First-principles data

Ga in place of one Si atom 3.1 Å below the Si-terminated PtSi(011) surface (axes b < a < c) was studied in rev-vdW-DF2, where its height h of Ga above the top atoms of the bare surface equals -3.03 Å, its off-centre displacement of the gallium atom equals 0.04 Å, its Ga–Pt NN distance equals 2.47 Å, its Ga–Si NN distance equals 2.90 Å, its net charge on gallium (Bader partitioning) equals 0.76 e and its Δr_max (host atoms) equals 0.13 Å. Within rev-vdW-DF2, Ga in place of one Al atom 2.1 Å below the Al/Ni-terminated NiAl(110) surface is found to have a height h of Ga above the top atoms of the bare surface of -2.14 Å, an off-centre displacement of the gallium atom of 0.01 Å, a Ga–Ni NN distance of 2.41 Å, a Ga–Al NN distance of 2.88 Å, a net charge on gallium (Bader partitioning) of 0.21 e and a Δr_max (host atoms) of 0.02 Å. Within rev-vdW-DF2, one Ga atom replacing one Si atom 4.2 Å under the Si-terminated (10-12) face of TaSi₂ is found to have a height h of Ga above the top atoms of the bare surface of -4.12 Å, an off-centre displacement of the gallium atom of 0.05 Å, a Ga–Si NN distance of 2.57 Å, a Ga–Ta NN distance of 2.64 Å, a net charge on gallium (Bader partitioning) of -0.17 e and a Δr_max (host atoms) of 0.09 Å. Within rev-vdW-DF2, one Ga atom replacing one Al atom 5.3 Å under the Al-terminated (110) face of Al₃Ta is found to have a height h of Ga above the top atoms of the bare surface of -5.35 Å, an off-centre displacement of the gallium atom of 0.01 Å, a Ga–Al NN distance of 2.70 Å, a Ga–Ta NN distance of 2.86 Å, a net charge on gallium (Bader partitioning) of -0.80 e and a Δr_max (host atoms) of 0.02 Å. Ga in place of one Si atom in the top plane of the Ru/Si-terminated CsCl-type RuSi(110) surface was studied in rev-vdW-DF2, where its height h of Ga above the top atoms of the bare surface equals 0.37 Å, its off-centre displacement of the gallium atom equals 0.37 Å, its Ga–Ru NN distance equals 2.64 Å, its Ga–Si NN distance equals 2.91 Å, its net charge on gallium (Bader partitioning) equals 0.35 e and its Δr_max (host atoms) equals 0.06 Å.